We ran HSE06 on substitutional N on the O site in amorphous In-Ga-O (In:Ga = 1:2) (O position with first-shell Ga at 1.84, 1.88 Å and In at 2.17 Å in the undefected host, E_F at the CB minimum, (1/2)N2 and (1/2)O2 as energy references) (remark: a learned potential made the glass; not checked against measurements, and a related check on crystals missed; one site in one model) and found that its formation energy (charge -1) is 3.83 eV.

When an isolated neutral W–Hg atom pair (lowest state found, referenced to the free atoms) is calculated with scalar-relativistic LDA (remark: not checked against measurements), the interaction energy (1 Å apart) is 324.1 eV and the interaction energy (1.1 Å apart) is 203.5 eV.

We ran r2SCAN on nitrogen substituting for oxygen in amorphous indium gallium zinc oxide (In:Ga:Zn = 1:1:2) (charge +1, as N bonded to an O, with O bonded to Ga at 1.91 Å, Ga at 2.01 Å, Zn at 2.26 Å, and N bonded to Zn at 1.94 Å, Zn at 2.01 Å, In at 2.18 Å) (remark: a learned potential made the glass; the holes would rather be in the valence band) and found that its O-N bond length is 1.564 Å, its highest harmonic wavenumber of the defect's atoms, with the host held is 691 cm-1, its Bader charge of that O is -0.95 e and its Bader charge of that N is -0.83 e.

When O at the Ir(111)/TaN(0001) coincidence interface with Ta-terminated WC-type TaN (one impurity atom per 1.02 nm², near-coincidence match of 16:13 surface cells, in-plane rotation 13.9°, misfit accommodated by straining TaN 2.7% and 2.7%) is calculated with RPBE (remark: the same calculation in r2SCAN missed its lab check; an idealized interface, with no sites tried inside the TaN; the conductor would break within itself first), the Rice-Wang change in the work of separation per solute atom (negative if embrittling) (solute on the TaN fracture surface) is -3.08 eV.

We ran B3LYP-D4/C-PCM on the first transition state in the aqueous cleavage of the Sn-N bond of Sn(OH)3-NHSn(OH)3 (a cluster model of the oxidised surface of a nitride of Sn) by HCl (3 further explicit waters, etchant at 1 mol/L, its parts already together, a path on which the metal first binds the new group; at this point: Sn-Cl forms) and found that its Sn-N distance (bond to the leaving group) is 2.139 Å, its magnitude of the imaginary frequency is 62 cm-1, its Sn-Cl distance (forming bond) is 3.350 Å and its angle between the forming bond and the bond to the leaving group is 142 degrees.

When H interstitial in amorphous In-Ga-Zn-O (In:Ga:Zn = 1:2:1) (171-atom model no. 6) is calculated with HSE06 (remark: a learned potential made the glass; the activation energy is too high, to judge by measurements), the long-range migration barrier from the deepest site (charge +1) is 1.32 eV.

We ran r2SCAN-D4//ωB97X-D3(BJ) on the gas-phase reaction HfCl4 + Si(O)(OSiH3)2 → Hf(OSiCl(OSiH3)2)Cl3 (second reactant: a molecular model of a silanone, which is an Si=O; surface modeled: silica) (remark: not checked against measurements) and found that its reaction enthalpy at 298 K is -287.2 kJ/mol.

We ran binary-encounter-Bethe (BEB) theory on Hartree-Fock orbitals with an ωB97M-V threshold on gaseous GaH2(OMe) (name: dihydrido(methoxo)gallium) (remark: not checked against measurements) and found that its total electron-impact ionization cross section at 12 eV is 0.371 Å², its total electron-impact ionization cross section at 15 eV is 1.21 Å², its total electron-impact ionization cross section at 20 eV is 2.93 Å², its total electron-impact ionization cross section at 30 eV is 5.48 Å², its total electron-impact ionization cross section at 50 eV is 7.70 Å² and its total electron-impact ionization cross section at 70 eV is 8.29 Å².

When gaseous Sb(NH2) (name: amidoantimony) is calculated with r2SCAN-D4//ωB97X-D3(BJ) (remark: not checked against measurements; a ground state's spin is unsure), the vertical ionization energy is 7.60 eV, the adiabatic ionization energy is 7.40 eV, the vertical electron affinity is 0.83 eV and the adiabatic electron affinity is 0.91 eV.

When an isolated neutral Ag–I atom pair (lowest state found, positive when the dipole vector (− to +) points toward I) is calculated with scalar-relativistic r2SCAN, the dipole moment (1.4 Å apart) is -1.79 D, the dipole moment (1.5 Å apart) is -2.24 D, the dipole moment (1.6 Å apart) is -2.59 D, the dipole moment (1.8 Å apart) is -3.10 D, the dipole moment (2 Å apart) is -3.53 D and the dipole moment (2.2 Å apart) is -3.94 D.

When an O vacancy near the interface of amorphous Al2O3 on amorphous In3GaZn2O8 (5.1 Å into the amorphous Al2O3 from interface 2, total charge 0, reaction: the O vacancy + H2 → 2 H on its cations) is calculated with r2SCAN + transition-state theory with a kT/h prefactor (remark: one path at one site in one model; not checked against measurements), the log10 of the zero-point-corrected forward rate per second (at 125 °C) is 2.2, the log10 of the zero-point-corrected forward rate per second (at 400 °C) is 6.8, the log10 of the zero-point-corrected reverse rate per second (at 125 °C) is -6.0 and the log10 of the zero-point-corrected reverse rate per second (at 400 °C) is 2.0.

When the gas-phase reaction SbH2(NEt2) → SbH + HNEt2 is calculated with ωB97M-V//PBE0-D3(BJ) (remark: not checked against measurements; the products need a change of spin), the activation enthalpy at 298 K (one step) is 166.1 kJ/mol, the Gibbs energy of activation at 298 K and 1 bar (one step) is 167 kJ/mol, the Gibbs energy of activation at 500 K and 1 bar (one step) is 167 kJ/mol and the Gibbs energy of activation at 700 K and 1 bar (one step) is 168 kJ/mol.